Simulation summary

According to r²SCAN+D3(BJ)-ATM, a neutral vacant oxygen site (site 1 of 9) in Ti3SrBa2O9 (Pm) (30-atom supercell) (remark: doubtful: the moment doesn't fit the electron count, so bands are partly filled on this k-mesh) has a total magnetic moment per cell of 1.647 μ_B and a highest spin moment of any atom of 0.201 μ_B.
At the PBE+D3(BJ) level, an indium substitutional on silicon (site 1 of 2) in SnSi3O8 (C2) (substituted fraction x = 1/6) shows a total magnetic moment per cell of 1 μ_B and a highest spin moment of any atom of 0.096 μ_B.
At the DFT (PBEsol) level, a neutral vacant arsenic site (site 4 of 4) in AlGa5As6 (R3) (48-atom supercell) (remark: doubtful) shows a total magnetic moment per cell of 0.132 μ_B and a highest spin moment of any atom of 0.008 μ_B.
At the DFT (PBEsol) level, a bismuth substitutional on titanium in TiSrO3 (Pm) (substituted fraction x = 1/6) shows a total magnetic moment per cell of 0.984 μ_B and a highest spin moment of any atom of 0.136 μ_B.
At the DFT (PBEsol) level, neutral antisite sodium on the arsenic sublattice in MnNaAs (P4/nmm) (24-atom supercell) shows a total magnetic moment per cell of 0.001 μ_B and a highest spin moment of any atom of 3.337 μ_B.
According to DFT (PBE), neutral antisite zirconium on the lead sublattice in TiZrPb2O6 (Pmm2) (30-atom supercell) (remark: doubtful: the moment doesn't fit the electron count, so bands are partly filled on this k-mesh) has a total magnetic moment per cell of 0.572 μ_B and a highest spin moment of any atom of 0.296 μ_B.
According to r2SCAN meta-GGA, a neutral Re vacancy in Cs2ReCl6 (Fm-3m) (36-atom cell) has a total magnetic moment per cell of 7 μ_B and a highest spin moment of any atom of 1.729 μ_B.
According to PBE+U, a bismuth substitutional on titanium (site 2 of 2) in Ti2SrBaO6 (R3m) (substituted fraction x = 1/8) (remark: doubtful) has a total magnetic moment per cell of 0.407 μ_B and a highest spin moment of any atom of 0.053 μ_B.
According to PBE+D3, an iodine substitutional on tellurium in wurtzite MgTe (-0.5% (0001) epitaxial strain, dopant fraction 1/18) (remark: doubtful) has a total magnetic moment per cell of 0.286 μ_B and a highest spin moment of any atom of 0.027 μ_B.
At the DFT (PBE) level, a neutral vacant silicon site in willemite-II Si3N4 (28-atom supercell) shows a total magnetic moment per cell of 4 μ_B and a highest spin moment of any atom of 0.705 μ_B.
According to DFT (PBEsol), In substituting for Si in SiGe11 (P3m1) (1 in 4) (remark: doubtful) has a total magnetic moment per cell of 0.000 μ_B and a highest spin moment of any atom of 0.000 μ_B.
At the DFT (PBEsol) level, a nitrogen substitutional on oxygen in rutile SnO2 (P4_2/mnm) (substituted fraction x = 1/32) shows a total magnetic moment per cell of 1 μ_B and a highest spin moment of any atom of 0.673 μ_B.
At the r2SCAN meta-GGA level, a neutral Zn vacancy in KZnP (P63/mmc) (under -1% of biaxial strain in the (0001) plane, 24-atom cell) (remark: doubtful) shows a total magnetic moment per cell of 0.215 μ_B and a highest spin moment of any atom of 0.025 μ_B.
According to optB88-vdW, a tin substitutional on bismuth in BiCuSCl2 (Cmcm) (x_Sn = 16.7%) (remark: doubtful: the run may have ended in a false, metastable or unconverged electronic or spin state) has a total magnetic moment per cell of 0.002 μ_B and a highest spin moment of any atom of 0.000 μ_B.
At the DFT (PBEsol) level, an antimony substitutional on sulfur (next to 2 Cd and 2 Zn) in ZnCd2SeSTe (Pmm2) (substituted fraction x = 1/4) (remark: doubtful: the moment doesn't fit the electron count, so bands are partly filled on this k-mesh) shows a total magnetic moment per cell of 0.723 μ_B and a highest spin moment of any atom of 0.314 μ_B.
At the DFT-LDA level, a chlorine substitutional on selenium in antifluorite Li2Se (Fm-3m) (substituted fraction x = 1/16) (remark: doubtful) shows a total magnetic moment per cell of 0.000 μ_B and a highest spin moment of any atom of 0.000 μ_B.
According to DFT-LDA, a neutral vacant aluminum site (next to 4 As) in Al3PAs2 (I-4m2) (30-atom supercell) has a total magnetic moment per cell of 1.074 μ_B and a highest spin moment of any atom of 0.087 μ_B.
According to RPBE, a neutral vacant boron site in a sheet of BN (32-atom supercell) has a total magnetic moment per cell of 3 μ_B and a highest spin moment of any atom of 0.553 μ_B.
According to vdW-DF-cx, a neutral vacant tungsten site in MoWS2Se2 (P-6m2) (24-atom supercell) (remark: doubtful: the moment doesn't fit the electron count, so bands are partly filled on this k-mesh) has a total magnetic moment per cell of 0.625 μ_B and a highest spin moment of any atom of 0.092 μ_B.
At the r²SCAN+rVV10 level, a bismuth substitutional on germanium (site 2 of 2) in Ge5SiN8 (I-4) (x_Bi = 10%) shows a total magnetic moment per cell of 0.926 μ_B and a highest spin moment of any atom of 0.142 μ_B.
At the DFT (PBEsol) level, a cadmium substitutional on indium in InScO3 (P6_3/mmc) (substituted fraction x = 1/6) shows a total magnetic moment per cell of 1 μ_B and a highest spin moment of any atom of 0.114 μ_B.
According to DFT-LDA, a barium substitutional on potassium in PdK2Cl4 (P4/mmm) (+0.75% (001) epitaxial strain, dopant fraction 1/8) (remark: doubtful) has a total magnetic moment per cell of 0.434 μ_B and a highest spin moment of any atom of 0.056 μ_B.
At the PW91 level, a germanium substitutional on iron in rhombohedral FeBiO3 (substituted fraction x = 1/6) (remark: doubtful: the moment doesn't fit the electron count, so bands are partly filled on this k-mesh) shows a total magnetic moment per cell of 4.224 μ_B and a highest spin moment of any atom of 3.814 μ_B.
According to DFT (PBE), a neutral nitrogen interstitial in β-Ge3N4 (28-atom supercell) has a total magnetic moment per cell of 1 μ_B and a highest spin moment of any atom of 0.405 μ_B.